Simulation summary

formula	symmetry	case	functional	remark	result
MgO (magnesium oxide)	-	N interstitial defect (N$_{\mathrm{i}}$)	DD-RSH-CAM	a lower state may be missing; the guest may have taken a host atom's site; the host's gap may be too wide; this method missed its lab check	(1-/3-) CTL above the VBM 7.67 eV; (1-/3-) CTL below the CBM 0.85 eV
3C-SiC	F-43m	interstitial Li	DD-RSH-CAM + a hydrogenic model with r2SCAN's band mass	a lower state may be missing; this method missed its lab check	(1+/0) CTL above the VBM 2.40 eV; (1+/0) CTL below the CBM 0.04 eV
alpha-Al$_{2}$O$_{3}$	R$\bar{3}$c	W interstitial defect (W$_{\mathrm{i}}$), energetically preferred configuration in each charge state	DFT (r2SCAN)	not checked against measurements	(2+/1+) CTL above the VBM 4.70 eV; pressure coefficient of the energy separation from the VBM up to the (+2/+1) level -8 meV/GPa; ∂(E$_{CBM}$ − ε(+2/+1))/∂P 58 meV/GPa
adatom of Au on free-standing monolayer WS2 (2H) under 2% biaxial compression	-	-	r2SCAN+rVV10	such values missed their lab check	(1+/0) CTL above the VBM 0.15 eV; (1+/0) CTL below the CBM 1.96 eV; absolute (+1/0) transition level (vacuum level = 0) -5.71 eV; (0/1-) CTL above the VBM 1.86 eV; (0/1-) CTL below the CBM 0.24 eV; absolute (0/-1) transition level (vacuum level = 0) -4.00 eV
2H-MoS$_{2}$	-	Ru interstitial defect (Ru$_{\mathrm{i}}$)	r2SCAN+rVV10 with HSE06 band edges	a lower state may be missing; less sure for a partly filled d or f shell; a charge may not be stable	(1-/2-) CTL above the VBM 1.22 eV; (1-/2-) CTL below the CBM 0.26 eV
O on N's site in free-standing monolayer h-BN	-	-	rev-vdW-DF2	the electrons may not be bound; such values missed their lab check	(0/1-) CTL above the VBM 4.91 eV; absolute (0/-1) transition level (vacuum level = 0) -1.06 eV
low quartz (SiO$_{2}$)	-	vacant O site (VO), spin magnetic moments of 0 and 1 μB in charge states 0 and -1, respectively	hybrid DFT (HSE06)	the same atoms are lower as another defect	(0/1-) CTL above the VBM 7.75 eV; (0/1-) CTL below the CBM 0.08 eV
ordered Hf$_{0.5}$Zr$_{0.5}$O$_{2}$	Pc	Ti atom occupying a Hf lattice site (TiHf), ordered alloy, ground-state structure in each charge state	hybrid DFT (HSE06)	not checked against measurements	(1-/2-) CTL above the VBM 5.11 eV; pressure coefficient of the energy separation from the VBM up to the (-1/-2) level 28 meV/GPa; ∂(E$_{CBM}$ − ε(-1/-2))/∂P -17 meV/GPa
gamma-InSe	-	Cu interstitial defect (Cu$_{\mathrm{i}}$)	HSE06 + a hydrogenic model with r2SCAN's band mass	a lower state may be missing; less sure for a partly filled d or f shell; this method missed its lab check	(1+/0) CTL above the VBM 1.14 eV; (1+/0) CTL below the CBM 0.02 eV
Si	-	C–Ga complex (C$_{\mathrm{i}}$–Ga$_{\mathrm{Si}}$), overall spin moment 1 μB when the defect charge is 0, 0 μB when it is -1, metastable arrangement when it is -1	HISS	this method missed its lab check	(0/1-) CTL above the VBM 1.34 eV; (0/1-) CTL below the CBM 0.08 eV
Se vacancy in freestanding monolayer 1T-SnSe$_{2}$	-	-	hybrid DFT (HSE06)	such values missed their lab check	(2+/1+) CTL above the VBM 0.57 eV; (2+/1+) CTL below the CBM 0.95 eV; absolute (+2/+1) transition level (vacuum level = 0) -6.01 eV; (1+/0) CTL above the VBM 0.84 eV; (1+/0) CTL below the CBM 0.68 eV; absolute (+1/0) transition level (vacuum level = 0) -5.74 eV
HfO2	Pca21	interstitial N	r2SCAN with HSE06 band edges	a lower state may be missing; the host's gap may be too narrow	(1+/0) CTL above the VBM 2.01 eV; (1+/0) CTL below the CBM 4.07 eV; (0/1-) CTL above the VBM 2.65 eV; (0/1-) CTL below the CBM 3.43 eV; (1-/3-) CTL above the VBM 3.38 eV; (1-/3-) CTL below the CBM 2.70 eV